First-principles data

bare Pnma-NiSi(010) (shortest cell edge along b), Ge atom (bonded to 3 H, and to 2 Ni of the surface) of intact adsorbed GeH4, areal coverage of 0.89 per square nanometer
functional: PBEsol ΔSCF on r2SCAN+rVV10 geometries
remark: not checked against measurements; the thin slab distorts; the surface is metastable, as it has a lower form; partly dissociated, with a bond stretched by over 18%; a 3p hole stands in for the 3d one; at best metastable, as a reacted form is lower
XPS chemical shift of Ge 3d5/2 vs. Ge bonded to 4 H in GeH<sub>4</sub>(g) (adsorbate-free surface work function added): -2.22 eV

CoSi<sub>2</sub>(111) (bare, Si-Co-Si termination), Ge atom (in GeH2; bonded to 2 H, and to Co and Si of the surface) of reacted GeH4 (split into GeH2 (on Co and Si) and 2 × H (on Si)), areal coverage of 0.91 per square nanometer
functional: RPBE ΔSCF on r2SCAN+rVV10 geometries
remark: not checked against measurements; a 3p hole stands in for the 3d one; other products may be lower
XPS chemical shift of Ge 3d5/2 vs. Ge bonded to 4 H in GeH<sub>4</sub>(g) (adsorbate-free surface work function added): -2.11 eV

β-Si3N4(0001) with 6.0 NH2 and 6.0 NH per nm², Ge atom (bonded to 4 Cl, and to N of the surface) of intact adsorbed GeCl4, coverage 0.67 per nm²
functional: PBEsol ΔSCF on r2SCAN+rVV10 geometries
remark: not checked against measurements; a 3p hole stands in for the 3d one; a bond of the surface opens
Ge 3d5/2 BE shift from Ge with 4 bonded Cl neighbors in GeCl<sub>4</sub> vapor: -3.98 eV

(0001) face of ruthenium with 25% of its hcp hollows filled by oxygen in a 2×2 superstructure, Ge atom (in Cl2Ge; bonded to 2 Cl, and to O and Ru of the surface) of reacted GeCl4 (split into Cl2Ge (on O and Ru) and 2 × Cl (on Ru)), areal coverage of 0.99 per square nanometer
functional: RPBE ΔSCF on r2SCAN+rVV10 geometries
remark: not checked against measurements; a 3p hole stands in for the 3d one; other products may be lower
XPS chemical shift of Ge 3d5/2 vs. Ge bonded to 4 Cl in GeCl<sub>4</sub>(g) (adsorbate-free surface work function added): -4.09 eV

clean (001)-oriented C54 TiSi<sub>2</sub> surface, Ge atom (in GeH3; bonded to 3 H, and to Si and Ti of the surface) of reacted GeH4 (split into GeH3 (on Si and Ti) and H (on Si and Ti)), areal coverage of 0.64 per square nanometer
functional: PBEsol ΔSCF on r2SCAN+rVV10 geometries
remark: not checked against measurements; the thin slab distorts; the surface is metastable, as it has a lower form; a 3p hole stands in for the 3d one; other products may be lower
XPS chemical shift of Ge 3d5/2 vs. Ge bonded to 4 H in GeH<sub>4</sub>(g) (adsorbate-free surface work function added): -3.23 eV

Ir(111)-(2×2) with 0.25 ML of O in fcc sites, Ge atom (in ClGe; bonded to Cl, and to 3 Ir of the surface) of reacted GeCl4 (split into ClGe (on Ir) and 3 × Cl (on Ir)), areal coverage of 0.98 per square nanometer
functional: RPBE ΔSCF on r2SCAN+rVV10 geometries
remark: not checked against measurements; a 3p hole stands in for the 3d one; other products may be lower
XPS chemical shift of Ge 3d5/2 vs. Ge bonded to 4 Cl in GeCl<sub>4</sub>(g) (adsorbate-free surface work function added): -4.11 eV

hydroxylated α-cristobalite SiO<sub>2</sub>(101) (single silanols, 4.9 OH/nm²), Ge atom (bonded to 4 F, and to O of the surface) of intact adsorbed GeF4, areal coverage of 0.61 per square nanometer
functional: PBEsol ΔSCF on r2SCAN+rVV10 geometries
remark: not checked against measurements; a 3p hole stands in for the 3d one; at best metastable, as a reacted form is lower
Ge 3d5/2 BE shift from Ge with 4 bonded F neighbors in GeF<sub>4</sub> vapor: -1.83 eV

bare (111)-oriented copper surface, Ge atom (in GeH3; bonded to 3 H, and to 3 Cu of the surface) of reacted GeH4 (split into GeH3 (on Cu) and H (on Cu)), areal coverage of 1.14 per square nanometer
functional: RPBE ΔSCF on r2SCAN+rVV10 geometries
remark: not checked against measurements; a 3p hole stands in for the 3d one; other products may be lower
XPS chemical shift of Ge 3d5/2 vs. Ge bonded to 4 H in GeH<sub>4</sub>(g) (adsorbate-free surface work function added): -2.85 eV